First-principles data

With transition-state theory on r2SCAN+rVV10 (no better than guessing on published processes), we obtain for the initial uptake of MoCl5 after the inhibitor 1-hexene (100 Pa; a layer with a one-molecule gap in each cell wherever it stays) on W(110) (bare) against a-Si$_3$N$_4$ terminated by NH$_2$ at 4.3 per nm² and NH at 4.3 per nm² (precursor pressure of 10 Pa) (remark: this method missed its lab check on sticking probabilities; first steps on ideal surfaces, not a film's selectivity; one patch of a glass that a learned potential made; the limits are for a further step that takes 1 s or no time; the slab has a lower form; this approach missed its lab check on selectivity; uptake on Si3N4 may be too high; uptake on W(110) is rough) a lower limit of log10 of the uptake rate on W(110) over that on Si3N4 (550 °C) of -1.1 and a upper limit of log10 of the uptake rate on W(110) over that on Si3N4 (550 °C) of 0.5.